Computed values

LaFeCuAl5 intermetallic [Imm2], +2.25% shear strain between [001] and [010]; DFT-PBEsol; density of states within about 0.2 eV of the Fermi energy: 0.502 states/eV per atom; strain energy Es: 1.385 meV atom⁻¹; tangential stress: 1.159 GPa
Pt2FeNi intermetallic [Imm2]; DFT-HSE06; total magnetic moment per atom: 1.26 μB per atom
Nb5WCo4 intermetallic [P4/mmm]; DFT-r2SCAN; volume: 14.6 A^3/atom
rubidium silver tin selenide Rb2Ag2SnSe4 [C222]; DFT-r2SCAN; directionally averaged hole effective mass (harmonic mean): 0.531 m₀; median optical transition energy: 5.436 eV
AsGaCl6 [R-3]; LMBJ (remark: doubtful); directionally averaged hole effective mass (harmonic mean): 1.950 m₀
hafnium chromium nitride Hf3CrN4 [R-3m]; DFT-PBEsol; total magnetic moment per atom: 0.23 μB per atom
Cu2TiSe2Te [Imm2]; DFT-PBEsol (remark: doubtful: the gap is so narrow that the bands may be inverted); directionally averaged hole effective mass (harmonic mean): 0.531 m₀
Mn3Zn11 intermetallic [Immm], -3% biaxial strain in the (001) plane; MACE-MPA-0 (machine-learned potential); volume: 14.3 A^3/atom
HfGeO4 [I-4m2], on the lattice of TiGeO4; M08-HX; computed direct band gap: 9.428 eV
wurtzite-stannite Cu2ZnGeSe4, on the lattice of Cu2ZnSiSe4; BEEF-vdW; threshold energy for strong absorption (10 per micrometer): 1.568 eV; 589 nm reflectivity: 30.77 %; RI at 589 nm: 3.252; extinction coefficient at 589 nm: 0.842; RI at 193 nm: 2.113; extinction coefficient at 193 nm: 2.185
Pu4LuCo3 intermetallic [I4/mcm]; DFT-r2SCAN (remark: doubtful); bulk modulus: 63 GPa
CdGa7 intermetallic [Fm-3m]; GAM; bulk modulus: 51 GPa
ordered Cu2Zn0.5Cd0.5AlTe4 [Amm2], +1% biaxial strain in the (001) plane; vdW-DF2; computed band gap: 0.00 eV
ordered Mg0.5Cd0.5Sn2O3 [Pm]; HSE06+D3(BJ); computed band gap: 0.66 eV
tungsten telluride W5Te8 [C2/m]; PET-MAD-S 1.6 (machine-learned potential); volume: 24.0 A^3/atom
TiVRh intermetallic [P2/c], +1.5% biaxial strain in the (001) plane; DFT-PBEsol; density of states within about 0.4 eV of the Fermi energy: 1.063 states/eV per atom; strain energy Es: 5.473 meV atom⁻¹; mean in-plane normal stress in the tension-positive convention: 4.057 GPa
tantalum vanadium oxide TaV3O8 [R-3]; DFT-PBEsol (remark: without LO-TO splitting); highest-frequency Γ mode without LO–TO splitting: 694 cm^-1
Fe2Sn intermetallic [P-3m1], no spin; DFT-HSE06 (remark: doubtful: it includes the strain energy of another functional's geometry); relative energy vs. the run started from ferromagnetic order: 1398 meV per Fe atom
C10H6S2 [P-1], at 2 GPa; r2SCAN+D3(BJ) (remark: without LO-TO splitting); highest-frequency Γ mode without LO–TO splitting: 3271 cm^-1
C18H12P4 [P-1], at 2 GPa; r2SCAN+D3(BJ); CBM effective mass: 0.45 m₀
Rh7Ag intermetallic [Fm-3m]; DFT-r2SCAN; calculated density: 12.19 g/cm³; mean nearest-neighbour distance: 2.712 Å; lattice parameter a: 7.670 Å; average distance from the Ag site to its 12 nearest neighbors: 2.712 Å
LuIBr [P2_1/m]; rVV10; computed band gap: 0.00 eV
CaIn2SiO6 [Cc], at 2 GPa; DFT-r2SCAN (remark: doubtful); directionally averaged hole effective mass (harmonic mean): 2.341 m₀
SnGe4S3Te2 [I4mm]; rSCAN (remark: doubtful: it includes the strain energy of another functional's geometry); formation enthalpy: -0.11 eV atom⁻¹
NaBaHgBi intermetallic [F-43m], +1.5% biaxial strain in the (111) plane; DFT-r2SCAN (remark: doubtful); CBM effective mass: 0.20 m₀
lithium rhodium oxide Li2RhO3 [Immm], on the lattice of Li2TaO3; DFT-r2SCAN; density of states within about 0.2 eV of the Fermi energy: 0.621 states/eV per atom
PdAuAl2 intermetallic [P-3m1]; DFT-PBEsol; density of states within about 0.2 eV of the Fermi energy: 0.447 states/eV per atom; average band velocity magnitude at EF: 8.183 10⁵ m/s
Mn4CuC2As [P-6m2], on the lattice of Mn4AuC2As; r2SCAN+rVV10; total magnetic moment per atom: 1.29 μB per atom
Ga7PAs4Sb2 [R3m]; DFT (LDA); volume: 23.4 A^3/atom
ordered Al0.25Ga0.75SnSe [Pm], on the lattice of AlGa3Sn4Te4; r2SCAN+rVV10+SOC; density of states within about 0.4 eV of the Fermi energy: 0.142 states/eV per atom
Mg3Cu2Zn2P4 [P-3m1], -2.4% uniaxial strain along [11-20]; AM05; density of states within about 0.4 eV of the Fermi energy: 0.070 states/eV per atom
SrAg5 intermetallic [F-43m]; DFT-HSE06; computed band gap: 0.00 eV